Calculated properties

At the PBE0-D3(BJ)//ωB97X-D3(BJ) level, the gas-phase dissociative ionization e⁻ + CF3CH2CH3 → CF3CH2⁺ (rearranged) + CH3 + 2 e⁻ (parent molecule: 1,1,1-trifluoropropane) shows a thermochemical threshold energy at 0 K of 12.82 eV.
At the HSE06//r2SCAN+rVV10 level, the reaction N(surface) + 3/2 F2(g) → 3 F(surface) + 1/2 N2(g) on F-substituted β-Si3N4(0001) (6.0 F/nm² and 6.0 NH/nm² before substitution, 1.3 N/nm² removed, 3 F added per N removed) (1.50 nm² cell) (remark: not checked against measurements; a rebuilt layer, which a real surface needn't reach) shows a mean reaction energy (from zero up to this coverage) of -9.53 eV.
At the HSE06 on r2SCAN geometries level, a Zn atom (bonded to 4 O and 1 H; to 5 O without the defect; 1.87 Å from the defect) at an O vacancy holding one H (charge -1; as H on metal; the missing O was bonded to 1 In, 1 Ga and 2 Zn; nearest metals Zn at 2.0 Å, In at 2.1 Å, Zn at 2.3 Å, Ga at 2.4 Å and Zn at 2.9 Å) in amorphous multicomponent oxide with In, Ga and Zn cations in a mole ratio of 5:1:6 (remark: such values missed their lab check; a learned potential made the glass; it may ionize in a larger cell; metals trap two of the electrons, and in HSE06 such forms are almost never as stable as charge +1) shows a quadrupole coupling C_Q of ⁶⁷Zn of -13.5 MHz.
According to HISS, the nitrogen-on-oxygen substitutional defect in InGaZnO4 (amorphous, low density, 4.75 g/cm³) (at an O site originally bonded to Ga at 1.83 Å, Ga at 1.85 Å, Zn at 1.90 Å) (remark: a learned potential made the glass; not checked against measurements, and a related check on crystals missed; a single hole may be bound too weakly; one site in one model) has a transition level below conduction band (0/-1) of 0.48 eV and a transition level above valence band (0/-1) of 2.98 eV.